Computed values

Q: What does DFT (PBEsol) give for S3SeTiZr in Amm2 (remark: doubtful: the cell and its end members may not have kept one structure)?
A: The enthalpy of mixing ΔH_mix from the Cmmm end members ZrTiS4 and ZrTiSe4 is -2.254 meV per atom.

Task: estimate the DFT (PBE) result for SSe3TiZr in Amm2 (remark: doubtful: it includes the strain energy of another functional's geometry).
Answer: enthalpy of mixing ΔH_mix from the Cmmm end members ZrTiS4 and ZrTiSe4 3.273 meV per atom

Q: What does DFT (PBEsol) give for ZrTiSe2S2 in Cmmm (remark: doubtful: the cell and its end members may not have kept one structure)?
A: The enthalpy of mixing ΔH_mix from the Cmmm end members ZrTiS4 and ZrTiSe4 is 6.346 meV per atom.